DFT results

Si₂₇C₁₈O₄₅H₅₄ supercell representing low-k OSG (SiCOH) with 2 terminal methyls per 3 Si, reaction Si-CH3 + H2S → Si-SH + CH4 of one molecule with one Si-CH3 bond, after the molecule has cleaved one typical 1.83 Å bond between the attacked Si center with 3 O and 1 C ligands and a leaving C connected to 3 H and 1 Si at 109, 110 and 113 degrees to that bond | r2SCAN+rVV10 (remark: the glass is a bond-switching model) | q_Bader(attacked Si) 3.14 e | Bader effective charge of the S atom originating from the molecule -0.72 e
hydrogenated amorphous silicon carbon nitride (SiCN:H) with 39 at.% H (model composition Si₃₆N₂₂C₂₈H₅₄), reaction Si-H + H2 → Si-H + H2 of one molecule with one Si-H bond, at one 1.48 Å bond picked for a low transition state, with the attacked Si bonded to 1 H and 3 C, and the leaving H to 1 Si, with the molecule beside it, before it reacts | r2SCAN+rVV10 (remark: the glass is a bond-switching model) | q_Bader(attacked Si) 2.70 e | Bader charge on the leaving H atom -0.69 e | net Bader charge on the reacting molecule's attacking H -0.03 e | Bader charge on the transferred H atom 0.02 e
SiOCN glass (H atomic fraction 11%, model stoichiometry Si₄₀O₄₀N₁₈C₁₀H₁₄), reaction Si-N + NH3 → Si-NH2 + H-N of one molecule with one Si-N bond, at one 1.73 Å bond picked as typical, with the attacked Si bonded to 2 O, 1 N and 1 C, and the leaving N to 3 Si at angles of 116° and 118° to the bond, before the molecule comes | r2SCAN+rVV10 (remark: the glass is a bond-switching model) | q_Bader(attacked Si) 3.09 e | Bader charge on the leaving N atom -2.32 e
amorphous SiO2 with one OH group to six Si (modelled as Si36O75H6), reaction Si-O + HCl → Si-Cl + H-O of one molecule with one Si-O bond, at one 1.64 Å bond picked as typical, with the attacked Si bonded to 4 O, and the leaving O to 2 Si at an angle of 132° to the bond, before the molecule comes | r2SCAN+rVV10 (remark: the glass is a bond-switching model) | q_Bader(attacked Si) 3.27 e | Bader charge on the leaving O atom -1.63 e
non-crystalline Si₂N₂O, reaction Si-N + H2O → Si-OH + H-N of one molecule with one Si-N bond, in the product state for one representative 1.75 Å Si–N bond, attacked Si initially coordinated by 4 N, leaving N by 3 Si at 109° and 121° to that bond | r2SCAN+rVV10 (remark: a learned potential made the glass; the attacked bond doesn't fully break) | q_Bader(attacked Si) 3.12 e | Bader charge on the leaving N atom -1.96 e | Bader effective charge of the O atom originating from the molecule -1.43 e | Bader charge on the transferred H atom 0.45 e
a-SiO₂ (normal density, bond-switching model), reaction Si-O + HF → Si-F + H-O of one molecule with one Si-O bond, at the saddle point for breaking one 1.64 Å bond between the attacked Si (bonded to 4 O) and the leaving O (bonded to 2 Si, bond angle 129°), selected for its low transition state | r2SCAN+rVV10 (remark: the glass is a bond-switching model; the highest of 2 saddles) | q_Bader(attacked Si) 3.27 e | Bader charge on the leaving O atom -1.57 e | Bader effective charge of the F atom originating from the molecule -0.79 e | Bader charge on the transferred H atom 0.69 e
phosphosilicate glass with one P to eight Si (modelled as Si32P4O74), reaction Si-O + HBr → Si-Br + H-O of one molecule with one Si-O bond, at one 1.63 Å bond picked for a low transition state, with the attacked Si bonded to 4 O, and the leaving O to 2 Si at an angle of 126° to the bond, at the transition state | r2SCAN+rVV10 (remark: the glass is a bond-switching model; the attacked bond doesn't fully break) | q_Bader(attacked Si) 3.22 e | Bader charge on the leaving O atom -1.55 e | Bader effective charge of the Br atom originating from the molecule -0.63 e | Bader charge on the transferred H atom 0.61 e
amorphous SiBCN with 8% H (modelled as Si28B24N54C8H10), reaction Si-N + H2O → Si-OH + H-N of one molecule with one Si-N bond, at one 1.72 Å bond picked as typical, with the attacked Si bonded to 3 N and 1 C, and the leaving N to 1 B and 2 Si at angles of 108° and 117° to the bond, in the product | r2SCAN+rVV10 (remark: the glass is a bond-switching model; other bonds change too; the attacked bond doesn't fully break) | q_Bader(attacked Si) 3.01 e | Bader charge on the leaving N atom -1.98 e | Bader effective charge of the O atom originating from the molecule -1.54 e | Bader charge on the transferred H atom 0.42 e
Si₅₂N₅₆H₁₆ supercell representing Si-rich amorphous SiN:H with 13 at% H, reaction Si-H + HF → Si-F + H2 of one molecule with one Si-H bond, at one 1.47 Å bond picked for a low transition state, with the attacked Si bonded to 1 H and 3 N, and the leaving H to 1 Si, in the product | r2SCAN+rVV10 (remark: the glass is a bond-switching model) | q_Bader(attacked Si) 3.16 e | Bader effective charge of the F atom originating from the molecule -0.87 e
hydrogen-free a-SiOC containing 9 at.% carbon (Si₄₂C₁₀O₆₄ cell), reaction Si-O + H2 → Si-H + H-O of one molecule with one Si-O bond, one 1.61 Å bond taken as typical, in a 129° Si–O–Si linkage with 4 O on the attacked Si and 2 Si on the leaving-group O, reactant state with the molecule nearby | r2SCAN+rVV10 (remark: the glass is a bond-switching model) | q_Bader(attacked Si) 3.27 e | Bader charge on the leaving O atom -1.63 e | net Bader charge on the reacting molecule's attacking H 0.00 e | Bader charge on the transferred H atom 0.00 e
non-crystalline CaMgSi₂O₆, reaction Si-O + H2O → Si-OH + H-O of one molecule with one Si-O bond, at one 1.59 Å bond picked as typical, with the attacked Si bonded to 4 O, and the leaving O to 1 Si and 2 Ca at angles of 129° and 130° to the bond, with the molecule beside it, before it reacts | r2SCAN+rVV10 (remark: a learned potential made the glass; other bonds change too) | q_Bader(attacked Si) 3.23 e | Bader charge on the leaving O atom -1.58 e | Bader effective charge of the O atom originating from the molecule -1.38 e | Bader charge on the transferred H atom 0.65 e
a-SiC:H with 42 at.% H (modeled as Si₄₀C₄₄H₆₀), reaction Si-H + NH3 → Si-NH2 + H2 of one molecule with one Si-H bond, at one 1.49 Å bond picked as typical, with the attacked Si bonded to 2 H and 2 C, and the leaving H to 1 Si, before the molecule comes | r2SCAN+rVV10 (remark: the glass is a bond-switching model) | q_Bader(attacked Si) 2.69 e | Bader charge on the leaving H atom -0.68 e
fluorinated silicate glass (SiOF) containing 7 at.% F (Si₃₆F₈O₆₈ cell), reaction Si-F + H2 → Si-H + HF of one molecule with one Si-F bond, at one 1.59 Å bond picked for a low transition state, with the attacked Si bonded to F at 1.59, O at 1.60, O at 1.60 and O at 1.62 Å, and the leaving F to 1 Si, in the product | r2SCAN+rVV10 (remark: the glass is a bond-switching model) | q_Bader(attacked Si) 3.12 e | net Bader charge on the reacting molecule's attacking H -0.65 e
hydrogenated amorphous silicon nitride (SiN:H) with 20% H (modelled as Si44N62H26), reaction Si-N + H2O → Si-OH + H-N of one molecule with one Si-N bond, at one 1.74 Å bond picked for a low transition state, with the attacked Si bonded to 4 N, and the leaving N to 1 H and 2 Si at angles of 115° and 124° to the bond, in the product | r2SCAN+rVV10 (remark: the glass is a bond-switching model; the attacked bond doesn't fully break) | q_Bader(attacked Si) 3.12 e | Bader charge on the leaving N atom -1.68 e | Bader effective charge of the O atom originating from the molecule -1.43 e | Bader charge on the transferred H atom 0.46 e
OSG network (SiCOH) of composition Si₃₂C₁₆O₄₈H₃₂ whose bridging units are 25% CH₂, reaction Si-O + H2 → Si-H + H-O of one molecule with one Si-O bond, at one 1.62 Å bond picked for a low product, with the attacked Si bonded to 4 O, and the leaving O to 2 Si at an angle of 162° to the bond, with the molecule beside it, before it reacts | r2SCAN+rVV10 (remark: the glass is a bond-switching model) | q_Bader(attacked Si) 3.28 e | Bader charge on the leaving O atom -1.64 e | net Bader charge on the reacting molecule's attacking H 0.02 e | Bader charge on the transferred H atom -0.02 e
carbon-doped oxide (SiCOH) with one CH3 per Si (amorphous Si₂₂C₂₂O₃₃H₆₆ model), reaction Si-CH3 + H2O → Si-OH + CH4 of one molecule with one Si-CH3 bond, at one 1.83 Å bond picked for a low product, with the attacked Si bonded to 3 O and 1 C, and the leaving C to 3 H and 1 Si at angles of 108°, 111° and 113° to the bond, at the transition state | r2SCAN+rVV10 (remark: the glass is a bond-switching model) | q_Bader(attacked Si) 3.20 e | Bader charge on the leaving C atom -0.70 e | Bader effective charge of the O atom originating from the molecule -1.36 e | Bader charge on the transferred H atom 0.46 e
hydrogenated amorphous silicon carbon nitride (SiCN:H) with 21 at.% H (model composition Si₄₆N₃₂C₂₆H₂₈), reaction Si-N + H2O → Si-OH + H-N of one molecule with one Si-N bond, one typical site with d(Si–N) = 1.79 Å, CN(attacked Si) = 4 N, CN(leaving N) = 3 Si, ∠Si–N–Si = 115° and 124° to this bond, evaluated in the reactant complex | r2SCAN+rVV10 (remark: the glass is a bond-switching model; other bonds change too) | q_Bader(attacked Si) 3.01 e | Bader charge on the leaving N atom -2.28 e | Bader effective charge of the O atom originating from the molecule -1.37 e | Bader charge on the transferred H atom 0.63 e
non-crystalline Si₄O₅N₂, reaction Si-N + H2O → Si-OH + H-N of one molecule with one Si-N bond, at one 1.84 Å bond picked for a low transition state and for a low product, with the attacked Si bonded to 3 O and 1 N, and the leaving N to 3 Si at angles of 110° and 142° to the bond, with the molecule beside it, before it reacts | r2SCAN+rVV10 (remark: a learned potential made the glass) | q_Bader(attacked Si) 3.22 e | Bader charge on the leaving N atom -2.25 e | Bader effective charge of the O atom originating from the molecule -1.39 e | Bader charge on the transferred H atom 0.68 e
non-crystalline Al₂SiO₅, reaction Si-O + H2O → Si-OH + H-O of one molecule with one Si-O bond, single representative site in the absence of the molecule, bond length 1.6 Å, bond angle 137° at O, nearest neighbors 4 O for the attacked Si and 2 Si for the leaving O | r2SCAN+rVV10 (remark: a learned potential made the glass) | q_Bader(attacked Si) 3.25 e | Bader charge on the leaving O atom -1.64 e
hydrogenated amorphous silicon, with 10% H (modelled as H12Si108), reaction Si-Si + NH3 → Si-NH2 + H-Si of one molecule with one Si-Si bond, at one 2.45 Å bond picked for a low product, with the attacked Si bonded to 1 H and 3 Si, and the leaving Si to 4 Si at angles of 109°, 119° and 122° to the bond, at the transition state | r2SCAN+rVV10 (remark: a learned potential made the glass; the highest of 2 saddles) | q_Bader(attacked Si) 0.84 e | Bader charge on the leaving Si atom 0.29 e | Bader effective charge of the N atom originating from the molecule -1.51 e | Bader charge on the transferred H atom 0.17 e
organosilicate glass (SiCOH) with one methyl group to three Si (modelled as Si30C10O55H30), reaction Si-CH3 + H2 → Si-H + CH4 of one molecule with one Si-CH3 bond, at one 1.84 Å bond picked for a low transition state, with the attacked Si bonded to 3 O and 1 C, and the leaving C to 3 H and 1 Si at angles of 109°, 110° and 115° to the bond, with the molecule beside it, before it reacts | r2SCAN+rVV10 (remark: the glass is a bond-switching model) | q_Bader(attacked Si) 3.15 e | Bader charge on the leaving C atom -0.79 e | net Bader charge on the reacting molecule's attacking H -0.01 e | Bader charge on the transferred H atom 0.01 e
borophosphosilicate glass with three B and two P to 14 Si (modelled as Si28B6P4O75), reaction Si-O + H2 → Si-H + H-O of one molecule with one Si-O bond, at one 1.61 Å bond picked for a low transition state, with the attacked Si bonded to 4 O, and the leaving O to 2 Si at an angle of 149° to the bond, before the molecule comes | r2SCAN+rVV10 (remark: the glass is a bond-switching model) | q_Bader(attacked Si) 3.28 e | Bader charge on the leaving O atom -1.62 e
non-crystalline Si₃N₄, reaction Si-N + NH3 → Si-NH2 + H-N of one molecule with one Si-N bond, adsorbate-free starting structure, one typical 1.74 Å bond, first shell of the target Si: 4 N, of the leaving N: 3 Si at 118° and 124° to the bond | r2SCAN+rVV10 (remark: a learned potential made the glass) | q_Bader(attacked Si) 3.08 e | Bader charge on the leaving N atom -2.31 e